Simulation summary

We ran PBEsol ΔSCF on HSE06 geometries on a C atom (bonded to 1 H at 1.11 Å and 3 Si at 1.82 to 1.86 Å; bonded to the added H; 1.4 Å into the 4H-SiC from the interface at the Si face (0001) of 4H-SiC) at a regular C-C bond with added H (charge 0; spin moment 1 μB; 1.0 Å into the 4H-SiC from the interface at the Si face (0001) of 4H-SiC) in a stack of atomistic model 4 of SiO2 on the basal planes of 4H-SiC (remark: atoms' shifts narrowly missed their lab check; one small model of the interface; the passivant doesn't stay bonded at the defect; the named bond stays whole, and another breaks) and found that its initial-state contribution to the C 1s core-level shift relative to the same atom without the defect is -1.18 eV and its C 1s chemical shift due to final-state effects, relative to the same atom in the defect-free system is 0.20 eV.
When Al on In's site next to N on O's site in bixbyite In2O3 (Ia-3) (in its lowest form at each charge) is calculated with HSE06 (remark: the supercell may bias an open shell's anisotropy; not checked against measurements), the formation energy change ΔE_form of the defect in charge state 0 for a -1.5% hydrostatic change in cell volume is -155 meV, the formation energy change ΔE_form of the defect in charge state 0 for a +1.5% hydrostatic change in cell volume is 145 meV, the ΔEf at -2% biaxial strain in the (001) plane, lowest-energy defect orientation, q = 0 is -277 meV, the ΔEf at +2% biaxial strain in the (001) plane, lowest-energy defect orientation, q = 0 is 144 meV, the ΔE_form (-1% strain, uniaxial stress ∥ [110], q = 0, most stable orientation) is -54 meV and the ΔE_form (+1% strain, uniaxial stress ∥ [110], q = 0, most stable orientation) is 20 meV.
We ran PBEsol on polar orthorhombic (Pca21) ZrO2 with Ti on 6.25% of the cation sites ((001) film at +2% biaxial strain, one quasi-random Zr30Ti2O64 cell, single domain, axis 1 the long one and 3 along the polarization as counted from fluorite) (remark: not checked against measurements) and found that its second-order elastic constant C44 is 73 GPa, its second-order elastic constant C55 is 53 GPa and its second-order elastic constant C66 is 88 GPa.
We ran r2SCAN+rVV10//rev-vdW-DF2 on Ir(111) slab with a CH2CHCH2 adsorbate layer (1.03 nm² cell) and found that its average formation energy per adsorbate at a coverage of 1.0 nm⁻², relative to gas-phase CH4 and H2 is 1.67 eV, its average formation energy per adsorbate at a coverage of 1.9 nm⁻², relative to gas-phase CH4 and H2 is 1.76 eV, its average formation energy per adsorbate at a coverage of 2.9 nm⁻², relative to gas-phase CH4 and H2 is 1.85 eV, its average formation energy per adsorbate at a coverage of 3.9 nm⁻², relative to gas-phase CH4 and H2 is 1.92 eV, its average formation energy per adsorbate at a coverage of 4.8 nm⁻², relative to gas-phase CH4 and H2 is 2.29 eV and its average formation energy per adsorbate at a coverage of 6.8 nm⁻², relative to gas-phase CH4 and H2 is 3.16 eV.